Simulation summary

* reconstructed clean monoclinic HfO₂(001) in which each replaced O then gave way to 2 F, at 8.5 per nm², recoil ejection of HfF5 from the surface, kick along the outward normal to the group HfF5 as a whole with ligands that it shared with its neighbours, which has 1 Hf-O, 1 Hf-F and 5 F-Hf bonds to the surface and whose Hf lies 1.57 Å below the highest atom, 1.06 nm² cell at 0 K, one trajectory after a recoil of 9.425 eV, the departing fragment being the kicked atoms with any ligands that hung on them, less any that have broken away: r2SCAN molecular dynamics (remark: may be off, as the trajectory didn't conserve energy well) Δz_frag at t = 328.64 fs 3.50 Å, Δz_frag at t = 367.64 fs 4.02 Å